Calculated properties

Compound, Space group, Case, Theory, Remark, Cleavage energy [J m⁻²]
BiSbS3, R3m, "sheet, 1 layer", DFT (LDA), -, 0.29
Zn3CdCl8, R-3m, "sheet, 1 layer", PET-OMat-S+D3(BJ) (machine-learned potential), -, 0.20
NbSe2, R-3m, "freestanding sheet, 3-layer-thick film", DFT (LDA), -, 0.25
As2Te3, C2/m, "freestanding sheet, 4-layer-thick film", PET-OMAD-S+D3(BJ) (machine-learned potential), -, 0.95
PtTe, R-3m, "freestanding sheet, number of layers: 1", r²SCAN+D3(BJ), -, 0.77
O1-NiO2, P-3m1, "sheet, 4 layers", PBE+D3(BJ), -, 0.34
BiIn2SbTe6, Cm, "freestanding sheet, 2-layer-thick film", PET-MAD-S 1.6+D3(BJ) (machine-learned potential), -, 0.36
WSeS, C2/m, "freestanding sheet, 3-layer-thick film", PET-OMAD-S+D3(BJ) (machine-learned potential), -, 0.93
BiSbSe2Te, R-3m, "sheet, 3 layers", SevenNet-0+D3(BJ) (machine-learned potential), -, 0.48
FeOCl-type ZrNBr, -, "freestanding sheet, 3-layer-thick film", DFT (LDA), -, 0.15
Bi3SbS2Te4, Cm, "freestanding sheet, number of layers: 1", rev-vdW-DF2, -, 0.32
SnCuO2, P4mm, "freestanding sheet, 2-layer-thick film", DFT-PBEsol, doubtful: it includes the strain energy of another functional's geometry, 0.08
CdZnCl4, C2/m, "freestanding sheet, 2-layer-thick film", PET-OMat-S+D3(BJ) (machine-learned potential), -, 0.21
SbBr3, C2/m, "freestanding sheet, number of layers: 1", vdW-DF, -, 0.19
CdCl2, R-3m, "freestanding sheet, 3-layer-thick film", r²SCAN+rVV10, -, 0.21
BiSbSeTe2, C2/m, "freestanding sheet, 2-layer-thick film", PBE+D3(BJ), -, 0.44
WMoS2Se2, Cm, "freestanding sheet, number of layers: 1", PET-OMAD-S+D3(BJ) (machine-learned potential), -, 0.88
FePTe3, C2/m, "freestanding sheet, number of layers: 1", rVV10, -, 0.45
HfZrS4, P2/m, "freestanding sheet, 2-layer-thick film", PET-MAD-S 1.6+D3(BJ) (machine-learned potential), -, 0.35
C, R-3m, "freestanding sheet, number of layers: 1", DFT (LDA), "doubtful: the k-mesh, or the interpolation on it, may be too coarse", 0.26
Sb4S3Te3, Cm, "freestanding sheet, number of layers: 1", PBE+D3(BJ), -, 0.40
Mo2Se3Te, Pmc21, "freestanding sheet, 2-layer-thick film", PBE+D3(BJ), -, 0.59
CdSn3O4, Amm2, "freestanding sheet, 2-layer-thick film", DFT (LDA), -, 0.63
InSb3Te6, Pm, "freestanding sheet, 2-layer-thick film", PBE+D3(BJ), -, 0.47
1T-SnSSe, -, "freestanding sheet, 2-layer-thick film", PBE+D3(BJ), -, 0.36
MoSTe, P63mc, "sheet, 5 layers", PBE+D3(BJ), -, 0.88
PbHgTe2, R3m, "freestanding sheet, 3-layer-thick film", r²SCAN+D3(BJ), -, 0.29
Sb2Se2Te, R-3m, "sheet, 3 layers", PBE+D3(BJ), -, 0.43
CuSn3O4, I4mm, "sheet, 2 layers", DFT (LDA), doubtful, 0.47
Pt3SSe5, R3, "freestanding sheet, 2-layer-thick film", PBE+D3(BJ), -, 0.67
SnBiSbTe4, R-3m, "freestanding sheet, number of layers: 1", rVV10, -, 0.42
MoWS4, C2/m, "freestanding sheet, 3-layer-thick film", PBE+D3(BJ), -, 0.56